Calculated properties

At the G0W0@ωB97X-D3(BJ)//ωB97X-D3(BJ) level, gaseous Te(NCO)2 (name: bis(isocyanato)tellurium) shows an E_B of occupied level 1 (numbered from the HOMO, degenerate levels grouped) of 8.8 eV.